crystal & theory & remark & result \\
\hline
amorphous In-Si-Ge-O (cation ratio In:Si:Ge = 66:22:12) & r2SCAN+rVV10 & a learned potential made the glass & mean Born effective charge of germanium 3.38 e; mean Born effective charge of indium 3.23 e; mean Born effective charge of oxygen -1.96 e; mean Born effective charge of silicon 3.26 e \\
amorphous (Al₀.₆₈Y₀.₃₂)₂O₃ & r2SCAN+rVV10 & a learned potential made the glass & mean Born effective charge of aluminum 2.71 e; mean Born effective charge of oxygen -2.01 e; mean Born effective charge of yttrium 3.63 e \\
amorphous Si54Ca27La19 oxide & r2SCAN+rVV10 & a learned potential made the glass & mean Born effective charge of calcium 2.40 e; mean Born effective charge of lanthanum 3.92 e; mean Born effective charge of oxygen -1.88 e; mean Born effective charge of silicon 3.11 e \\
amorphous Si₁₆.₈Y₁₀.₂Al₉.₄B₂.₇O₄₈.₇N₁₂.₂ & r2SCAN+rVV10 & a learned potential made the glass & mean Born effective charge of aluminum 2.73 e; mean Born effective charge of boron 2.11 e; mean Born effective charge of nitrogen -2.25 e; mean Born effective charge of oxygen -1.94 e; mean Born effective charge of silicon 3.19 e; mean Born effective charge of yttrium 3.66 e \\
amorphous B-Si-Ca-O (cation ratio B:Si:Ca = 37:32:31) & r2SCAN+rVV10 & a learned potential made the glass & mean Born effective charge of boron 2.19 e; mean Born effective charge of calcium 2.36 e; mean Born effective charge of oxygen -1.70 e; mean Born effective charge of silicon 3.13 e \\
amorphous In-Sn-Ge-O (cation ratio In:Sn:Ge = 35:35:30) & r2SCAN+rVV10 & a learned potential made the glass & mean Born effective charge of germanium 3.60 e; mean Born effective charge of indium 3.36 e; mean Born effective charge of oxygen -2.01 e; mean Born effective charge of tin 4.02 e \\
amorphous Si-Sr-Na-O (cation ratio Si:Sr:Na = 55:24:21) & r2SCAN+rVV10 & a learned potential made the glass & mean Born effective charge of sodium 1.08 e; mean Born effective charge of oxygen -1.69 e; mean Born effective charge of silicon 2.99 e; mean Born effective charge of strontium 2.39 e \\
amorphous Se-Sb-Ge (27 at.% Sb and 19 at.% Ge, balance Se) & r2SCAN+rVV10 & a learned potential made the glass & mean Born effective charge of germanium 2.26 e; mean Born effective charge of antimony 2.33 e; mean Born effective charge of selenium -1.99 e \\
amorphous Ge25In20As6Se49 & r2SCAN+rVV10 & a learned potential made the glass & mean Born effective charge of arsenic -0.43 e; mean Born effective charge of germanium 1.88 e; mean Born effective charge of indium 3.06 e; mean Born effective charge of selenium -2.16 e \\
amorphous Hf-Ti-Al-O (cation ratio Hf:Ti:Al = 63:19:18) & r2SCAN+rVV10 & a learned potential made the glass & mean Born effective charge of aluminum 3.14 e; mean Born effective charge of hafnium 5.06 e; mean Born effective charge of oxygen -2.44 e; mean Born effective charge of titanium 4.61 e \\
amorphous IGZO (Zn:In:Ga = 35:33:32) & r2SCAN+rVV10 & a learned potential made the glass & mean Born effective charge of gallium 2.90 e; mean Born effective charge of indium 3.21 e; mean Born effective charge of oxygen -2.06 e; mean Born effective charge of zinc 2.12 e \\
amorphous Ga-Zr-O (cation ratio Ga:Zr = 83:17) & r2SCAN+rVV10 & a learned potential made the glass & mean Born effective charge of gallium 3.01 e; mean Born effective charge of oxygen -2.10 e; mean Born effective charge of zirconium 4.88 e \\
amorphous Si-B-Zr-O (cation ratio Si:B:Zr = 62:21:17) & r2SCAN+rVV10 & a learned potential made the glass & mean Born effective charge of boron 2.29 e; mean Born effective charge of oxygen -1.74 e; mean Born effective charge of silicon 3.36 e; mean Born effective charge of zirconium 4.31 e \\
amorphous Se-Sb-As-Te (31 at.% Sb, 26 at.% As and 11 at.% Te, balance Se) & r2SCAN+rVV10 & a learned potential made the glass & mean Born effective charge of arsenic 0.07 e; mean Born effective charge of antimony 2.82 e; mean Born effective charge of selenium -2.23 e; mean Born effective charge of tellurium -1.83 e \\
amorphous Al-Zr-O (cation ratio Al:Zr = 61:39) & r2SCAN+rVV10 & a learned potential made the glass & mean Born effective charge of aluminum 2.94 e; mean Born effective charge of oxygen -2.16 e; mean Born effective charge of zirconium 4.80 e \\
amorphous Ta-Si-O (cation ratio Ta:Si = 62:38) & r2SCAN+rVV10 & a learned potential made the glass & mean Born effective charge of oxygen -2.19 e; mean Born effective charge of silicon 3.87 e; mean Born effective charge of tantalum 5.83 e \\
amorphous Ta-Hf-Y-O (cation ratio Ta:Hf:Y = 68:18:14) & r2SCAN+rVV10 & a learned potential made the glass & mean Born effective charge of hafnium 5.23 e; mean Born effective charge of oxygen -2.44 e; mean Born effective charge of tantalum 5.90 e; mean Born effective charge of yttrium 4.15 e \\
amorphous Si38H35C27 at 2.136 g/cm³ & r2SCAN+rVV10 & a learned potential made the glass; the alloy has partly unmixed & mean Born effective charge of carbon -2.40 e; mean Born effective charge of hydrogen -0.48 e; mean Born effective charge of silicon 2.14 e \\
amorphous ITO (Sn:In = 53:47) & r2SCAN+rVV10 & a learned potential made the glass & mean Born effective charge of indium 3.35 e; mean Born effective charge of oxygen -2.11 e; mean Born effective charge of tin 4.05 e \\
amorphous Se-Ge-Sb-Te (25 at.% Ge, 14 at.% Sb and 6 at.% Te, balance Se) & r2SCAN+rVV10 & a learned potential made the glass & mean Born effective charge of germanium 2.38 e; mean Born effective charge of antimony 2.90 e; mean Born effective charge of selenium -1.69 e; mean Born effective charge of tellurium -1.05 e \\
amorphous Zr-Y-O (cation ratio Zr:Y = 76:24) & r2SCAN+rVV10 & a learned potential made the glass & mean Born effective charge of oxygen -2.55 e; mean Born effective charge of yttrium 3.94 e; mean Born effective charge of zirconium 5.05 e \\
amorphous Al-Si-P-Li-O (cation ratio Al:Si:P:Li = 47:29:15:9) & r2SCAN+rVV10 & a learned potential made the glass & mean Born effective charge of aluminum 2.76 e; mean Born effective charge of lithium 1.11 e; mean Born effective charge of oxygen -1.66 e; mean Born effective charge of phosphorus 3.41 e; mean Born effective charge of silicon 3.14 e \\
amorphous S-Ge-Sb (30 at.% Ge and 21 at.% Sb, balance S) & r2SCAN+rVV10 & a learned potential made the glass & mean Born effective charge of germanium 2.30 e; mean Born effective charge of sulfur -2.06 e; mean Born effective charge of antimony 1.52 e \\
amorphous Al-La-Ba-O (cation ratio Al:La:Ba = 49:34:17) & r2SCAN+rVV10 & a learned potential made the glass & mean Born effective charge of aluminum 2.58 e; mean Born effective charge of barium 2.68 e; mean Born effective charge of lanthanum 3.90 e; mean Born effective charge of oxygen -2.15 e \\
amorphous Al-Zr-O (cation ratio Al:Zr = 60:40) & r2SCAN+rVV10 & a learned potential made the glass & mean Born effective charge of aluminum 2.95 e; mean Born effective charge of oxygen -2.17 e; mean Born effective charge of zirconium 4.81 e \\
amorphous Zr-Hf-La-O (cation ratio Zr:Hf:La = 50:27:23) & r2SCAN+rVV10 & a learned potential made the glass & mean Born effective charge of hafnium 5.00 e; mean Born effective charge of lanthanum 4.29 e; mean Born effective charge of oxygen -2.59 e; mean Born effective charge of zirconium 5.08 e \\
amorphous In61Mg20Zn19 oxide & r2SCAN+rVV10 & a learned potential made the glass & mean Born effective charge of indium 3.16 e; mean Born effective charge of magnesium 2.03 e; mean Born effective charge of oxygen -2.09 e; mean Born effective charge of zinc 2.10 e \\
amorphous Si₄₀.₆Al₂.₁O₂.₉N₅₄.₄ & r2SCAN+rVV10 & a learned potential made the glass & mean Born effective charge of aluminum 2.84 e; mean Born effective charge of nitrogen -2.45 e; mean Born effective charge of oxygen -2.11 e; mean Born effective charge of silicon 3.28 e \\
amorphous Si-Sr-Al-B-O (cation ratio Si:Sr:Al:B = 76:14:5:5) & r2SCAN+rVV10 & a learned potential made the glass & mean Born effective charge of aluminum 2.64 e; mean Born effective charge of boron 2.22 e; mean Born effective charge of oxygen -1.65 e; mean Born effective charge of silicon 3.16 e; mean Born effective charge of strontium 2.42 e \\
amorphous (Al₀.₆₂Y₀.₃₈)₂O₃ & r2SCAN+rVV10 & a learned potential made the glass & mean Born effective charge of aluminum 2.74 e; mean Born effective charge of oxygen -2.06 e; mean Born effective charge of yttrium 3.63 e \\
amorphous Zn-Al-In-Sn-O (cation ratio Zn:Al:In:Sn = 32:31:28:9) & r2SCAN+rVV10 & a learned potential made the glass & mean Born effective charge of aluminum 2.76 e; mean Born effective charge of indium 3.18 e; mean Born effective charge of oxygen -1.99 e; mean Born effective charge of tin 3.84 e; mean Born effective charge of zinc 2.09 e \\
amorphous In-Ge-Sn-Zn-O (cation ratio In:Ge:Sn:Zn = 46:22:19:13) & r2SCAN+rVV10 & a learned potential made the glass & mean Born effective charge of germanium 3.58 e; mean Born effective charge of indium 3.33 e; mean Born effective charge of oxygen -2.06 e; mean Born effective charge of tin 4.04 e; mean Born effective charge of zinc 2.19 e \\